## PbSnGePAs (space group P1), using the CdSnGePAs cell parameters
SOGGA results
computed band gap: 0.00 eV

## Ca2LaNbO6 (space group C2/m), on the lattice of Sr2LaNbO6
HSE06 results
mean distance to the nearest neighbour: 2.137 Å
mean distance from the Ca site to its 5 nearest neighbours: 2.458 Å